First-principles data

Crystal & System & Functional & Remark & Activation barrier (from the adsorbed state) [eV] & Transition-state energy (relative to the separated reactants) [eV] \\
\hline
methyl-terminated amorphous SiO$_2$ with residual OH (2.8 Si-CH$_3$ and 1.4 OH per nm²), a model of SiOCH & reaction O-H* + Hf(MeCp)2Me2 → O-Hf(MeCp)2Me* + CH4 (Hf(MeCp)2Me2 = dimethylbis(methylcyclopentadienyl)hafnium), 1.45 nm² cell & rev-vdW-DF2//r²SCAN+rVV10 & r2SCAN+rVV10 missed its lab check on barriers; one patch of a glass that a learned potential made; the slab may have a lower form & 0.45 & -0.29 \\